DFT results

formula	case	method	remark	Em for migration 10 Å away from the lowest-energy site [eV]
extra Mn atom in organosilicate low-k glass (SiCOH) with one methyl group bonded to each Si	net charge +1, mean of the cells	r2SCAN+rVV10 on r2SCAN geometries	not checked against measurements; the glass is a bond-switching model	1.07
an extra Ti atom in amorphous SiOₓ with x = 1.5	charge 0, mean over cells	DD-PBE0 on r2SCAN geometries	not checked against measurements; the glass is a bond-switching model; charge or spin leaves the guest in some cells; a lower path may be missing	2.42
added Cd atom in a-InGaZnO4	net charge +2, mean of the cells	PBEsol on r2SCAN geometries	not checked against measurements; a learned potential made the glass; a lower path may be missing; the glass settles at the lowest site, which raises the barrier	2.13
added Ba atom in a-Si2N2O	net charge 0, mean of the cells	r2SCAN+rVV10 on r2SCAN geometries	not checked against measurements; a learned potential made the glass; the guest binds to a flaw of the glass in some cells; a lower path may be missing	5.84
added Ir atom in a-Ta2O5	net charge 0, mean of the cells	r2SCAN+rVV10 on r2SCAN geometries	not checked against measurements; a learned potential made the glass	1.51
added Ni atom in a-HfSiO4	net charge +1, mean of the cells	HSE06 on r2SCAN geometries	not checked against measurements; a learned potential made the glass	0.94
an extra Mg atom in amorphous La2O3	charge +2, mean over cells	PBEsol on r2SCAN geometries	not checked against measurements; a learned potential made the glass; may be too low, as a lower state was found; a lower path may be missing	3.12
added Ni atom in a-LaAlO3	net charge 0, mean of the cells	r2SCAN+rVV10 on r2SCAN geometries	not checked against measurements; a learned potential made the glass	1.83